{"compound": "P42/nmc tetragonal ZrO₂, Sr on 3.12% of cation sites, compensating O vacancies on 1.56% of O sites", "system": "εxx = εyy = -2% referred to the polar phase's (111) plane, this phase's own lowest-energy orientation, one SQS realization, Zr₃₁SrO₆₃", "method": "DFT (LDA)", "remark": "the same calculation in r2SCAN+rVV10 missed its lab check", "mean strain-clamped static permittivity, electronic plus ionic": 42.8, "out-of-plane static dielectric constant (constant strain, fourfold axis ~55° from the surface normal)": 56.1, "smallest principal static relative permittivity, strain-clamped": 22.6, "intermediate principal clamped static permittivity ε^S": 37.8, "maximum principal value of the clamped static dielectric tensor (constant strain)": 67.9}
{"compound": "the reaction BHBr* → BBr* + H* on Mo(110)", "method": "RPBE//rev-vdW-DF2", "remark": "not checked against measurements", "ΔrE for separately adsorbed species [eV]": -0.04}
{"compound": "cation-codoped polar orthorhombic Hf₀.₅Zr₀.₅O₂ containing In (12.5% of cation sites) and Nb (12.5% of cation sites)", "system": "σ = 0, single SQS configuration, Hf₁₂Zr₁₂In₄Nb₄O₆₄", "method": "HSE06 on r2SCAN+rVV10 geometries", "remark": "not checked against measurements", "calculated VBM–CBM gap (counting any defect levels) [eV]": 4.59}
{"compound": "gaseous InMePh", "system": "name: methyl(phenyl)indium", "method": "binary-encounter-Bethe (BEB) theory on Hartree-Fock orbitals with an ωB97M-V threshold", "remark": "not checked against measurements", "⟨σ_ion v⟩ for Maxwellian electrons at kT_e = 2 eV [m³/s]": 1.2e-15, "⟨σ_ion v⟩ for Maxwellian electrons at kT_e = 3 eV [m³/s]": 6.7e-15, "⟨σ_ion v⟩ for Maxwellian electrons at kT_e = 5 eV [m³/s]": 3.4e-14, "⟨σ_ion v⟩ for Maxwellian electrons at kT_e = 10 eV [m³/s]": 1.5e-13}